{"formula": "aqueous-phase [BiF(OH)(H2O)3]+", "case": "distorted square-pyramidal environment, total spin 0", "xc": "ωB97M-V/SMD//B3LYP-D4 with no outer waters", "WBI of the Bi-F bond": 0.48, "Bi–hydroxido Wiberg BO": 0.72, "Bi–O_w Wiberg bond index (min)": 0.18, "highest Wiberg bond index (WBI) between Bi and a coordinated water molecule": 0.26}